Simulation summary

ωB97M-V/C-PCM//B3LYP-D4 run on Si–Ge bond cleavage in Si(GeH3)(OH)2-GeH3 (a cluster model of SiGe) by HF2⁻ in aqueous solution, 1 further explicit water, etchant at 1 mol/L, associative path (remark: this method missed its lab check; the change with temperature is unreliable; with so few waters the barrier may be far off; ωB97M-V's barriers for Ge and SiGe are far above those from measured etch rates) finished: log10(k_Eyring/s⁻¹) per bond at 80 °C with 1 mol/L etchant = 5.0
RPBE run on As diffusion in bulk fcc Rh (remark: the same calculation in r2SCAN missed its lab check) finished: ΔE_sub of As relative to the most stable As state there = 0.00 eV, energy difference between the substitutional As–vacancy pair on Rh sites and the most stable state of As there = 1.34 eV
PBE0-D3(BJ)/SMD//B3LYP-D4 run on the aqueous cleavage of the Si-O bond of Si(OH)3-OH by water, 2 further explicit waters, in pure water, associative path (remark: this method missed its lab check) finished: ΔGRC relative to isolated reactants (T = 25 °C) = 9.1 kJ/mol, Gibbs free energy change for forming the intermediate adduct from the separated reactants at 25 °C = 91.2 kJ/mol, relative free energy of the product complex (PC) at 25 °C, with the sum of the isolated reactants set to zero = 7.5 kJ/mol
r²SCAN+rVV10//rev-vdW-DF2 run on cleavage of CH3C(C)CH* into CH2C(C)CH* and H* on the Al/Cu-terminated (101) surface of θ-phase CuAl2 (remark: not checked against measurements) finished: energy of reaction with all species adsorbed separately = 0.37 eV
RPBE run on bcc Fe (space group Im-3m), Cr on Fe's site finished: on-site magnetic moment of the solute = -1.9 μB, difference in total spin moment between the defective and perfect supercells, M(defect) − M(perfect) = -2.5 μB
optB88-vdW//rev-vdW-DF2 run on reaction Al(CH3)2Cl* → Al(CH3)2* + Cl* on Al-terminated γ-TiAl(110) precovered with 4.4 N(CH3)2 per nm², 1.37 nm² cell (remark: the same calculation in rev-vdW-DF2 missed its lab check on clean surfaces' barriers; the saddle has no imaginary mode on a rigid slab; the layer rearranges into a higher form than its reference, and a lower one may exist; it binds differently on the clean surface) finished: TS energy shift, covered minus clean surface, gas-referenced = 1.25 eV
CCSD(T)//ωB97X-D3(BJ) run on gas-phase protolysis RhCp(CO)2 + CH3C(O)OH → Rh(CH3C(O)O)(CO)2 + CpH (remark: the same calculation in ωB97M-V missed its lab check on transition metals' reaction enthalpies) finished: ΔH_rxn at 298 K = 65.7 kJ/mol
ωB97M(2) with measured sublimation enthalpies run on the reaction Ni(iPr-dad)2(g) + 19 O2(g) → Ni(s) + 12 CO2(g) + 4 HCN(g) + 14 H2O(g), iPr-dad: 1,4-diisopropyl-1,4-diazabutadiene (remark: the same calculation in ωB97M-V missed its lab check) finished: ΔrH(298 K) = -76.72 eV
rev-vdW-DF2 run on Cu_5 cluster on α-cristobalite SiO2(101) (2.4 OSiMe3/nm², 2.4 OH/nm²), lowest form found, unreacted with the surface (remark: the same calculation in r2SCAN+rVV10 missed its lab check; may include a change of the surface itself; an atom lies within the surface; a cluster changed between flat and heaped in this method; the flat form isn't level) finished: energy per atom relative to the bulk metal = 1.68 eV, cluster binding energy per atom with respect to atoms in vacuum (> 0 if bound) = 1.92 eV
r²SCAN+rVV10 run on hydroxylated m-HfO2(-111) with 2.3 terminal and 2.3 bridging OH groups per nm², band of the bend of OH bonded to two Hf (one mode per cell) at the reacting site after the step O-MoF5* + H2O → O-MoF4(OH)* + HF (earlier: MoF6 binds at O-H and loses F as HF), 1.3 nm² cell (remark: not checked against measurements; other bonds also changed, which the equation doesn't show; the product may have lower forms) finished: out-of-plane IR intensity per cell = 5.5 km/mol
LAK on r²SCAN geometries run on a-InGaZnO4 cooled at a rate of 3 × 10¹² K/s, Ga atom (bonded to 6 O; 3.77 Å from the defect) at interstitial H (charge -1; as H on metal; nearest metals In at 1.8 Å, Zn at 2.5 Å, Ga at 2.9 Å, In at 3.1 Å and Ga at 3.1 Å) (remark: such values missed their lab check; a learned potential made the glass; usually not the lowest form at this charge; includes a lasting rearrangement of the glass) finished: C_Q(⁷¹Ga) = 10.6 MHz
harmonic transition-state theory on RPBE//rev-vdW-DF2 run on the reaction NiCl2* → NiCl* + Cl* on Ni/Si-terminated NiSi(111) precovered with 2.6 Si per nm², 1.16 nm² cell (remark: it may split as it lands) finished: log10 of the forward rate coefficient in s⁻¹ at 200 °C = 9.9, log10 of the forward rate coefficient in s⁻¹ at 300 °C = 10.4, log10 of the forward rate coefficient in s⁻¹ at 400 °C = 10.7
HSE06 ΔSCF on r²SCAN+rVV10 geometries run on hydroxylated (-111) face of monoclinic-phase ZrO2 bearing 4.5 bridging OH groups per square nanometer, surface Zr atom (bonded to 6 O, and to O of the adsorbate; 1.3 Å below the adsorbate-free surface's top heavy atom) beside intact adsorbed MeSO3H, coverage 0.75 per nm² (remark: its lab check passed, but had no case like this; at best metastable, as a reacted form is lower; a bond of the surface opens; less sure for a transition metal in a compound) finished: binding energy offset of the zirconium 3d5/2 photoemission peak from the substrate's own peak = 0.42 eV
r²SCAN run on divanadium nitride (space group P-31m), migration of the Cr interstitial finished: QB(Cr, TS) from Bader charge analysis = -0.15 e, magnetic moment of Cr at the transition state = 0 μB, relaxation volume ΔV_rel at the transition state = 13.1 Å3, shortest Cr-V interatomic distance at the saddle point = 2.03 Å, shortest Cr-N interatomic distance at the saddle point = 2.06 Å
PBEsol ΔSCF on r²SCAN+rVV10 geometries run on clean β-Ga2O3(010) surface, F atom (bonded to Mo, and to Ga of the surface; one of 3 alike) of intact adsorbed MoF6, coverage 0.73 per nm² (remark: its lab check passed, but had no case like this; the surface is metastable, as it has a lower form; partly dissociated, with a bond stretched by over 18%; at best metastable, as a reacted form is lower; a bond of the surface opens) finished: EB(F 1s) (adsorbate-free surface E_vac = 0, calibrated to one experimental line) = 690.99 eV
r²SCAN+rVV10 run on TiN(111) slab capped by a complete layer of NH in place of the next N plane, surface N atom (bonded to H and 3 Ti, and to Al of the adsorbate; 0.2 Å above the adsorbate-free surface's top heavy atom) beside the adsorbed product of the step N-H* + AlMe2(OiPr) → N-AlMe(OiPr)* + CH4, coverage 1.08 per nm² (remark: an idealized termination; the product may have lower forms) finished: r(N-H) = 1.02 Å, length of the shortest nitrogen–titanium bond = 2.10 Å, N-Ti bond length (max) = 2.31 Å, d(N–Al_ads) = 2.00 Å
RPBE//r²SCAN+rVV10 run on Si(110) surface with its remaining dangling bonds terminated by H, reaction Si3H8(g) → Si2H5* + SiH3* (dissociative adsorption) at two top atoms that face each other across a trough (bare Si and bare Si), 1.25 nm² cell (remark: not checked against measurements) finished: adsorption energy before reaction (negative if bound) = 0.38 eV, reaction energy ΔE, separated reactants → product = -1.48 eV
r²SCAN run on ZrSi2 (space group Cmcm), O trapped at a vacancy of Zr (remark: not checked against measurements) finished: base-10 logarithm of the number of vacancies per host atom needed to bind half of the oxygen atoms at 100 °C = -9.9, base-10 logarithm of the number of vacancies per host atom needed to bind half of the oxygen atoms at 400 °C = -5.8, base-10 logarithm of the number of vacancies per host atom needed to bind half of the oxygen atoms at 800 °C = -4.0
rev-vdW-DF2 run on reaction Pt(CH3)3(Cp)* → Pt(CH2)(CH3)2(Cp)* + H* on Si-terminated PtSi(011) (axes b < a < c) precovered with 2.5 H per nm², 1.58 nm² cell (remark: this method missed its lab check on clean surfaces' barriers) finished: forward activation barrier from the adsorbed reactant = 0.96 eV, TS energy shift, covered minus clean surface, gas-referenced = -0.15 eV
harmonic transition-state theory on optB88-vdW//rev-vdW-DF2 run on adsorbed AlH(CH3)2 splitting into adsorbed AlH(CH3) and adsorbed CH3 on the Al-terminated (110) facet of Al3Ta, precovered with 8.6 CH3O nm⁻², 1.4 nm² cell (remark: the same calculation in rev-vdW-DF2 missed its lab check on clean surfaces' barriers; the layer has a lower arrangement that the search missed; the surface itself rearranges; the layer rearranges into a higher form than its reference, and a lower one may exist; only an estimate, as no saddle converged) finished: log10 of the reactive sticking probability at 300 °C, assuming no blocking by the layer = -11.8
transition-state theory on r²SCAN+rVV10 run on TiSi2O6 with an amorphous structure, one Ne atom, at one cell's bottleneck, in a ring of 3 Ti, 4 Si and 7 O atoms, centred 2.04 Å from the nearest atom of the undisturbed glass, closest contact Ne to O 2.32 Å (remark: not checked against measurements; a learned potential made the glass; uncertain by an order of magnitude or more; a real film may be far more permeable) finished: log10 permeability coefficient (mol m⁻¹ s⁻¹ Pa⁻¹) for that cell at 25 °C, dilute gas = -20.2, log10 permeability coefficient (mol m⁻¹ s⁻¹ Pa⁻¹) for that cell at 200 °C, dilute gas = -17.8, log10 permeability coefficient (mol m⁻¹ s⁻¹ Pa⁻¹) for that cell at 400 °C, dilute gas = -16.5, log10 permeability coefficient (mol m⁻¹ s⁻¹ Pa⁻¹) for that cell at 900 °C, dilute gas = -15.3
TASK on r²SCAN+rVV10 geometries run on short-circuited Rh(111)/Hf0.5Zr0.5O2(111)/Rh(111) capacitor with the film in the ferroelectric Pca2_1 phase, 6 cation planes thick, ordered alloy, fcc Rh strained to fit the film, abrupt single-domain model, polarization counted from cubic fluorite, with 1/2 O added for each outermost cation at its top interface, polarized toward the top interface (remark: the same calculation in HSE06 missed its lab check) finished: electron Schottky barrier height with polarization pointing away from the interface = 2.61 eV, Schottky barrier for electrons ΦBn (P toward the contact) = 3.32 eV, hole barrier Φh at the interface with negative bound polarization charge = 2.72 eV, hole barrier height for polarization directed toward the interface = 2.01 eV
r²SCAN+rVV10 run on Hf(NMe2)4 adsorbed on GaN(0001), with H on three in four of the top Ga atoms, coverage 0.95 per nm², intact (remark: the slab has an unscreened polarization field; a bond of the surface opens) finished: net Bader charge of the adsorbate = 0.19 e, vacuum energy level shift on adsorption = -1.90 eV
r²SCAN run on polar o-phase of Hf0.5Zr0.5O2 (Pca2₁), (011) film at -2% biaxial strain, one quasi-random Hf16Zr16O64 cell, uniform polarization reversal with oxygen crossing the cation planes, through Pbcm (remark: not checked against measurements) finished: energy barrier to polarisation reversal, ΔEb = 151.9 meV per formula unit, Ps = ΔP/2 along the c axis = 66.5 μC cm⁻²